AlIn2N3 in Imm2 by MS0 => volume per atom 13.7 Å³/atom
TaZn in P4/mmm by OFR2 => electronic density of states near the Fermi level (within about 0.2 eV) 0.392 states/eV per atom, Fermi-surface average of vF 6.805 10⁵ m/s